First-principles data

[hybrid DFT (HSE06)] monoclinic ZrO2 [P21/c], Cl on O's site next to a vacancy of O, in its lowest form at each charge (remark: the supercell may bias an open shell's anisotropy; its two charges lie on unlike sites or axes; not checked against measurements): ε(+2/+1) − E_VBM at ΔV/V = -1.5% (hydrostatic) = 4.265 eV, ε(+2/+1) − E_VBM at ΔV/V = +1.5% (hydrostatic) = 4.058 eV, Fermi level above EV at which the stable charge state changes between +2 and +1, with +2% biaxial strain in the (001) plane = 4.343 eV, (+2/+1) charge transition level above the VBM at -1% strain under uniaxial stress along [100] = 4.228 eV, (+2/+1) charge transition level above the VBM at +1% strain under uniaxial stress along [100] = 4.056 eV
[hybrid DFT (HSE06)] Si, Si self-interstitial paired with a substitutional B atom, ground-state structure at each charge state q: ε(+1/-1) − E_VBM at ΔV/V = -1.5% (hydrostatic) = 0.899 eV, ε(+1/-1) − E_VBM at ΔV/V = +1.5% (hydrostatic) = 0.860 eV, defect level (+1/-1) above Ev with -2% biaxial strain in the (001) plane, in the energetically preferred orientation = 0.782 eV, defect level (+1/-1) above Ev with +2% biaxial strain in the (001) plane, in the energetically preferred orientation = 0.643 eV, Fermi level above EV at which the stable charge state changes between +1 and -1, for the lowest-energy defect orientation at -1% strain under uniaxial stress along [110] = 0.779 eV, Fermi level above EV at which the stable charge state changes between +1 and -1, for the lowest-energy defect orientation at +1% strain under uniaxial stress along [110] = 0.784 eV
[hybrid DFT (HSE06)] 4H-SiC [No. 186], Hg dopant on a Si site, ground-state structure at each charge state q (remark: not checked against measurements): ε(-1/-2) − E_VBM at ΔV/V = -1.5% (hydrostatic) = 1.646 eV, ε(-1/-2) − E_VBM at ΔV/V = +1.5% (hydrostatic) = 1.613 eV, Fermi level above EV at which the stable charge state changes between -1 and -2, with -2% biaxial strain in the (001) plane = 1.656 eV, Fermi level above EV at which the stable charge state changes between -1 and -2, with +2% biaxial strain in the (001) plane = 1.454 eV, Fermi level above EV at which the stable charge state changes between -1 and -2, for the lowest-energy defect orientation at -1% strain under uniaxial stress along [100] = 1.613 eV, Fermi level above EV at which the stable charge state changes between -1 and -2, for the lowest-energy defect orientation at +1% strain under uniaxial stress along [100] = 1.614 eV
[hybrid DFT (HSE06)] θ-Al2O3, F dopant on an O site, ground-state structure at each charge state q (remark: not checked against measurements): ε(+1/-1) − E_VBM at ΔV/V = -1.5% (hydrostatic) = 6.141 eV, ε(+1/-1) − E_VBM at ΔV/V = +1.5% (hydrostatic) = 6.046 eV, Fermi level above EV at which the stable charge state changes between +1 and -1, with +2% biaxial strain in the (001) plane = 5.893 eV, (+1/-1) charge transition level above the VBM at -1% strain under uniaxial stress along [100] = 6.110 eV, (+1/-1) charge transition level above the VBM at +1% strain under uniaxial stress along [100] = 6.076 eV
[hybrid DFT (HSE06)] beta-Ga2O3 [C2/m], Li on Ga's site, in its lowest form at each charge (remark: the supercell may bias an open shell's anisotropy; its two charges lie on unlike sites or axes; not checked against measurements): ε(-1/-2) − E_VBM at ΔV/V = -1.5% (hydrostatic) = 1.641 eV, ε(-1/-2) − E_VBM at ΔV/V = +1.5% (hydrostatic) = 1.571 eV, Fermi level above EV at which the stable charge state changes between -1 and -2, with -2% biaxial strain in the (001) plane = 1.648 eV, Fermi level above EV at which the stable charge state changes between -1 and -2, with +2% biaxial strain in the (001) plane = 1.420 eV, (-1/-2) charge transition level above the VBM at -1% strain under uniaxial stress along [100] = 1.605 eV, (-1/-2) charge transition level above the VBM at +1% strain under uniaxial stress along [100] = 1.604 eV
[hybrid DFT (HSE06)] beta-Si3N4 [No. 176], N-on-Si antisite defect, ground-state structure at each charge state q (remark: the supercell may bias an open shell's anisotropy; not checked against measurements): ε(+1/0) − E_VBM at ΔV/V = -1.5% (hydrostatic) = 1.313 eV, ε(+1/0) − E_VBM at ΔV/V = +1.5% (hydrostatic) = 1.050 eV, Fermi level above EV at which the stable charge state changes between +1 and 0, with -2% biaxial strain in the (001) plane = 1.195 eV, Fermi level above EV at which the stable charge state changes between +1 and 0, with +2% biaxial strain in the (001) plane = 1.172 eV, Fermi level above EV at which the stable charge state changes between +1 and 0, for the lowest-energy defect orientation at -1% strain under uniaxial stress along [100] = 1.150 eV, Fermi level above EV at which the stable charge state changes between +1 and 0, for the lowest-energy defect orientation at +1% strain under uniaxial stress along [100] = 1.169 eV
[hybrid DFT (HSE06)] wurtzite AlN [P63mc], Sb on N's site, in its lowest form at each charge (remark: not checked against measurements): ε(+1/0) − E_VBM at ΔV/V = -1.5% (hydrostatic) = 2.028 eV, ε(+1/0) − E_VBM at ΔV/V = +1.5% (hydrostatic) = 1.962 eV, Fermi level above EV at which the stable charge state changes between +1 and 0, with -2% biaxial strain in the (001) plane = 2.023 eV, Fermi level above EV at which the stable charge state changes between +1 and 0, with +2% biaxial strain in the (001) plane = 1.907 eV, Fermi level above EV at which the stable charge state changes between +1 and 0, for the lowest-energy defect orientation at -1% strain under uniaxial stress along [100] = 2.008 eV, Fermi level above EV at which the stable charge state changes between +1 and 0, for the lowest-energy defect orientation at +1% strain under uniaxial stress along [100] = 1.980 eV
[hybrid DFT (HSE06)] monoclinic HfO2, Ti dopant on a Hf site paired with a C dopant on an O site, ground-state structure at each charge state q (remark: its two charges lie on unlike sites or axes; not checked against measurements): ε(+2/-2) − E_VBM at ΔV/V = -1.5% (hydrostatic) = 3.227 eV, ε(+2/-2) − E_VBM at ΔV/V = +1.5% (hydrostatic) = 3.183 eV, Fermi level above EV at which the stable charge state changes between +2 and -2, with -2% biaxial strain in the (001) plane = 3.282 eV, Fermi level above EV at which the stable charge state changes between +2 and -2, with +2% biaxial strain in the (001) plane = 3.177 eV, (+2/-2) charge transition level above the VBM at -1% strain under uniaxial stress along [100] = 3.221 eV, (+2/-2) charge transition level above the VBM at +1% strain under uniaxial stress along [100] = 3.175 eV
[hybrid DFT (HSE06)] quartz (SiO2) [No. 154], N dopant on an O site, ground-state structure at each charge state q (remark: the supercell may bias an open shell's anisotropy; not checked against measurements): ε(0/-1) − E_VBM at ΔV/V = -1.5% (hydrostatic) = 3.733 eV, ε(0/-1) − E_VBM at ΔV/V = +1.5% (hydrostatic) = 3.717 eV, Fermi level above EV at which the stable charge state changes between 0 and -1, with -2% biaxial strain in the (001) plane = 3.750 eV, Fermi level above EV at which the stable charge state changes between 0 and -1, with +2% biaxial strain in the (001) plane = 3.683 eV, Fermi level above EV at which the stable charge state changes between 0 and -1, for the lowest-energy defect orientation at -1% strain under uniaxial stress along [100] = 3.737 eV, Fermi level above EV at which the stable charge state changes between 0 and -1, for the lowest-energy defect orientation at +1% strain under uniaxial stress along [100] = 3.709 eV
[hybrid DFT (HSE06)] InGaZnO4 [P2/m], Hf on In's site next to Zn on Ga's site, with its cations ordered, in its lowest form at each charge (remark: the supercell may bias an open shell's anisotropy; not checked against measurements): ε(+1/0) − E_VBM at ΔV/V = -1.5% (hydrostatic) = 0.399 eV, ε(+1/0) − E_VBM at ΔV/V = +1.5% (hydrostatic) = 0.466 eV, Fermi level above EV at which the stable charge state changes between +1 and 0, with -2% biaxial strain in the (001) plane = 0.489 eV, Fermi level above EV at which the stable charge state changes between +1 and 0, with +2% biaxial strain in the (001) plane = 0.341 eV, (+1/0) charge transition level above the VBM at -1% strain under uniaxial stress along [100] = 0.431 eV, (+1/0) charge transition level above the VBM at +1% strain under uniaxial stress along [100] = 0.439 eV
[hybrid DFT (HSE06)] GaN, Au in an interstitial position, ground-state structure at each charge state q (remark: not checked against measurements): ε(+1/0) − E_VBM at ΔV/V = -1.5% (hydrostatic) = 3.206 eV, Fermi level above EV at which the stable charge state changes between +1 and 0, with +2% biaxial strain in the (001) plane = 2.901 eV, Fermi level above EV at which the stable charge state changes between +1 and 0, for the lowest-energy defect orientation at -1% strain under uniaxial stress along [100] = 3.197 eV, Fermi level above EV at which the stable charge state changes between +1 and 0, for the lowest-energy defect orientation at +1% strain under uniaxial stress along [100] = 3.100 eV
[hybrid DFT (HSE06)] rutile SnO2 [P42/mnm], In on Sn's site, in its lowest form at each charge (remark: the supercell may bias an open shell's anisotropy; not checked against measurements): ε(0/-1) − E_VBM at ΔV/V = -1.5% (hydrostatic) = 0.515 eV, ε(0/-1) − E_VBM at ΔV/V = +1.5% (hydrostatic) = 0.544 eV, Fermi level above EV at which the stable charge state changes between 0 and -1, with -2% biaxial strain in the (001) plane = 0.516 eV, Fermi level above EV at which the stable charge state changes between 0 and -1, with +2% biaxial strain in the (001) plane = 0.557 eV, (0/-1) charge transition level above the VBM at -1% strain under uniaxial stress along [100] = 0.531 eV, (0/-1) charge transition level above the VBM at +1% strain under uniaxial stress along [100] = 0.534 eV
[hybrid DFT (HSE06)] C [Fd-3m], B on C's site next to a vacancy of C, in its lowest form at each charge: ε(0/-1) − E_VBM at ΔV/V = -1.5% (hydrostatic) = 1.822 eV, ε(0/-1) − E_VBM at ΔV/V = +1.5% (hydrostatic) = 1.852 eV, defect level (0/-1) above Ev with +2% biaxial strain in the (001) plane, in the energetically preferred orientation = 1.689 eV, Fermi level above EV at which the stable charge state changes between 0 and -1, for the lowest-energy defect orientation at -1% strain under uniaxial stress along [110] = 1.760 eV, Fermi level above EV at which the stable charge state changes between 0 and -1, for the lowest-energy defect orientation at +1% strain under uniaxial stress along [110] = 1.809 eV